Computed values

crystal & system & functional & result \\
\hline
second transition state in the aqueous cleavage of the Si-Si bond of SiH(SiH3)2-SiH3 (a cluster model of silicon) by water (helped by F⁻) & 3 further explicit waters, etchant at 1 mol/L, associative path; at this point: Si-Si breaks & B3LYP-D4/C-PCM & interatomic distance r(Si-Si) for the bond to the departing group 3.038 Å; imaginary frequency magnitude 75 cm-1 \\
second transition state in the aqueous cleavage of the Si-Si bond of Si(OH)3-SiH3 (a cluster model of silicon) by F⁻ & no further explicit waters, etchant at 1 mol/L, associative path; at this point: Si-Si breaks & B3LYP-D4/C-PCM & interatomic distance r(Si-Si) for the bond to the departing group 3.205 Å; imaginary frequency magnitude 104 cm-1 \\
the third intermediate in the aqueous cleavage of the Si-Si bond of Si(NH2)3-SiH3 (a cluster model of silicon-rich nitride) by HF & 3 further explicit waters, etchant at 1 mol/L, associative path; at this point: adduct & B3LYP-D4/C-PCM & interatomic distance r(Si-Si) for the bond to the departing group 2.365 Å; Si-O bond length (entering group) 1.658 Å; ∠(new bond, bond to LG) 117 deg \\
the first transition state in the aqueous cleavage of the Si-Si bond of Si(GeH3)(SiH3)(OH)-SiH3 (a cluster model of SiGe) by OH⁻ & 3 further explicit waters, etchant at 1 mol/L, associative path; at this point: Si-O forms & B3LYP-D4/C-PCM & interatomic distance r(Si-Si) for the bond to the departing group 2.343 Å; imaginary frequency magnitude 112 cm-1; Si···O distance for the bond being formed 2.419 Å; angle between the incoming and leaving groups at the reaction center 80 deg \\
intermediate in the aqueous cleavage of the Si-Si bond of SiH(SiH3)2-SiH3 (a cluster model of silicon) by water (helped by H3PO4) & 3 further explicit waters, etchant at 1 mol/L, associative path; at this point: adduct & B3LYP-D4/C-PCM & interatomic distance r(Si-Si) for the bond to the departing group 2.515 Å; Si-O bond length (entering group) 1.932 Å; ∠(new bond, bond to LG) 173 deg \\
third transition state in the aqueous cleavage of the Si-Si bond of Si(OH)3-SiH3 (a cluster model of silicon) by NH2O⁻ & 3 further explicit waters, etchant at 1 mol/L, associative path; at this point: H transfer & B3LYP-D4/C-PCM & interatomic distance r(Si-Si) for the bond to the departing group 4.074 Å; imaginary frequency magnitude 893 cm-1 \\